MS2 gives W2CuGa (Pmmm, orthorhombic) a density of states N(E) averaged over approximately E_F ± 0.2 eV of 0.510 states/eV per atom.
vdW-DF predicts that Ca3Ir2Au (P4/mmm, tetragonal) (remark: doubtful) has a density of states N(E) averaged over approximately E_F ± 0.2 eV of 0.290 states/eV per atom.
PBEsol gives Nb2CSi (Imm2, orthorhombic) (remark: doubtful: the cells may differ in a second way, such as a distortion that only some of them made, so their differences needn't come from the stated change) a density of states N(E) averaged over approximately E_F ± 0.2 eV of 0.388 states/eV per atom, a Fermi-surface average of v_F of 2.692 10⁵ m/s, a ħω_p (directional average) of 2.352 eV and a ρ × λ (directional average) of 23.79 10⁻¹⁶ Ω m².
rSCAN gives Y2PdAl6 (P-3m1, trigonal) a density of states N(E) averaged over approximately E_F ± 0.2 eV of 0.441 states/eV per atom.